## TaV5C4 (C2/m), (100) face
the study of adsorption in HSE06 (starting from r2SCAN's structures) results
HSE06 adsorption energy of O: -2.437 eV

## ordered PbSe0.5S0.5 (R-3m), (10-14) face
the study of adsorption in HSE06 (starting from r2SCAN+rVV10's structures) results
HSE06 adsorption energy of O: 2.25 eV
HSE06 adsorption energy of S: 0.72 eV
ΔΔE_ads(O − S) from HSE06 hybrid DFT: 1.53 eV

## Sc3MgAg4 (R-3m), (01-18) surface
the study of adsorption in HSE06 (starting from r2SCAN's structures) results
HSE06 adsorption energy of O: -2.82 eV

## Ta2Ge (Pnma), (210) face
the study of adsorption in HSE06 (starting from r2SCAN's structures) results
HSE06 adsorption energy of O: -2.389 eV

## HfNiGa (P-62m), (11-21) surface
the study of adsorption in HSE06 (starting from r2SCAN's structures) results
remark: on one of two sides that nearly tie
HSE06 adsorption energy of O: -2.35 eV
HSE06 adsorption energy of N: -1.79 eV
ΔΔE_ads(N − O) from HSE06 hybrid DFT: 0.564 eV

## Ta5Nb2W5 (C2/m), (001) face, slab: large
the study of adsorption in HSE06 (starting from r2SCAN's structures) results
remark: on one of two sides that nearly tie
HSE06 adsorption energy of O: -2.194 eV

## AgIn2AsS2 (Cc), (010) face
the study of adsorption in HSE06 (starting from r2SCAN+rVV10's structures) results
HSE06 adsorption energy of O: 1.90 eV
HSE06 adsorption energy of S: 0.39 eV
ΔΔE_ads(O − S) from HSE06 hybrid DFT: 1.506 eV

## Ba2SrB18 (P4/mmm), (110) surface
the study of adsorption in HSE06 (starting from r2SCAN's structures) results
HSE06 adsorption energy of O: -2.28 eV
HSE06 adsorption energy of S: -3.00 eV
ΔΔE_ads(O − S) from HSE06 hybrid DFT: 0.722 eV

## YWB4 (Pbam), (211) face
the study of adsorption in HSE06 (starting from r2SCAN's structures) results
HSE06 adsorption energy of O: -2.28 eV
HSE06 adsorption energy of S: -2.71 eV
ΔΔE_ads(O − S) from HSE06 hybrid DFT: 0.43 eV

## MgZn3Te4 (I-42m), (102) surface
the study of adsorption in HSE06 (starting from r2SCAN+rVV10's structures) results
HSE06 adsorption energy of O: 1.60 eV
HSE06 adsorption energy of S: 0.46 eV
ΔΔE_ads(O − S) from HSE06 hybrid DFT: 1.13 eV

## chalcopyrite ZnSiAs2 (I-42d), (110) face
the study of adsorption in HSE06 (starting from r2SCAN+rVV10's structures) results
HSE06 adsorption energy of O: 0.35 eV
HSE06 adsorption energy of S: -0.15 eV
ΔΔE_ads(O − S) from HSE06 hybrid DFT: 0.50 eV

## Ag2MgSiS4 (Pmn21), (010) face
the study of adsorption in HSE06 (starting from r2SCAN's structures) results
HSE06 adsorption energy of O: 1.59 eV
HSE06 adsorption energy of S: 1.34 eV
ΔΔE_ads(O − S) from HSE06 hybrid DFT: 0.25 eV